First-principles data

Compound  Symmetry  System  Functional  WF [eV]
hexagonal Mn<sub>5</sub>Si<sub>3</sub>(0001) slab  -  outermost layer Mn<sub>3</sub>Si<sub>3</sub>, subsurface 2 Mn  DFT-r2SCAN  4.32
As<sub>4</sub>SiSnZn<sub>2</sub>(101) slab  #82  outermost layer Zn, subsurface As  DFT-r2SCAN  4.95
BiMoO4  Cmcm  (010) surface, ending in half a plane of O over MoO  DFT-r2SCAN  5.64
SrCa2Zn4  Immm  (101) surface, ending in Sr over Ca  DFT-r2SCAN  2.43
Si<sub>5</sub>Y<sub>3</sub>(031) slab  #43  outermost layer Si, subsurface 2 Si  DFT-r2SCAN  4.14
CoIn<sub>3</sub>Y<sub>8</sub>(0001) slab  #186  outermost layer Y, subsurface 3 Y  DFT-r2SCAN  2.97
AgAu<sub>4</sub>Mg(110) slab  #12  outermost layer Au, subsurface Mg  DFT-r2SCAN  4.39
AuGaZr(10-11) slab  #187  outermost layer Au, subsurface Zr  DFT-r2SCAN  4.16
tantalum arsenide(103) slab  #109  outermost layer As, subsurface TaAs  DFT-r2SCAN  4.80
Nb<sub>3</sub>Si(101) slab  #82  outermost layer Nb, subsurface Nb and Nb  DFT-r2SCAN  3.88
Mg3Pd4Ga  I4/mmm  (001) surface, ending in 2 Pd over MgGa  DFT-r2SCAN  4.67
Al<sub>5</sub>Co<sub>2</sub>(10-10) slab  #194  outermost layer Al, subsurface 2 Co  DFT-r2SCAN  4.35